First-principles data

According to DFT (r2SCAN), SrCa2Cu2Ge2 (R-3m) has a resistivity times mean free path along worst axis of 59.1 ×10⁻¹⁶ Ω m².

According to r2SCAN+rVV10, MgBi2 (Cmcm) has a resistivity times mean free path along worst axis of 31.0 ×10⁻¹⁶ Ω m².

According to DFT (r2SCAN), HfPdAs (P-62m) has a resistivity times mean free path along worst axis of 24.5 ×10⁻¹⁶ Ω m².

According to DFT (r2SCAN), Ca2Pd3CuSi4 (P-4m2) has a resistivity times mean free path along worst axis of 21.5 ×10⁻¹⁶ Ω m².

At the DFT (r2SCAN) level, Y2Pt4GeSi3 (P-4m2) shows a resistivity times mean free path along worst axis of 22.9 ×10⁻¹⁶ Ω m².

At the DFT (r2SCAN) level, Sc13Ga2 (P-1) shows a resistivity times mean free path along worst axis of 60.2 ×10⁻¹⁶ Ω m² and a spin polarisation of current of 13 %.

At the DFT (r2SCAN) level, Mg2Sb (C2/m) shows a resistivity times mean free path along worst axis of 31.7 ×10⁻¹⁶ Ω m².

According to DFT (r2SCAN), Pd2PtAl (I4/mcm) has a resistivity times mean free path along worst axis of 11.2 ×10⁻¹⁶ Ω m².

At the DFT (r2SCAN) level, Hf3RhIrCuAl3 (P-6) shows a resistivity times mean free path along worst axis of 110 ×10⁻¹⁶ Ω m².

According to DFT (r2SCAN), Ni14IrGe (Amm2) has a resistivity times mean free path along worst axis of 13.1 ×10⁻¹⁶ Ω m² and a spin polarisation of current of 38 %.

According to DFT (r2SCAN), Ni3Ru2Ir4 (C2/m) has a resistivity times mean free path along worst axis of 12.1 ×10⁻¹⁶ Ω m².

According to DFT (r2SCAN), Re3Ge7 (Cmcm) has a resistivity times mean free path along worst axis of 157 ×10⁻¹⁶ Ω m².

At the DFT (r2SCAN) level, Mg5ZnGa6 (Immm) shows a resistivity times mean free path along worst axis of 10.1 ×10⁻¹⁶ Ω m².

According to DFT (r2SCAN), Sc7C2Sb3 (Cmmm) has a resistivity times mean free path along worst axis of 86.9 ×10⁻¹⁶ Ω m².

At the DFT (r2SCAN) level, Hf2Ni2Ga (P4/mbm) shows a resistivity times mean free path along worst axis of 29.0 ×10⁻¹⁶ Ω m².

According to DFT (r2SCAN), Nb2IrPd (P4/mmm) has a resistivity times mean free path along worst axis of 6.90 ×10⁻¹⁶ Ω m².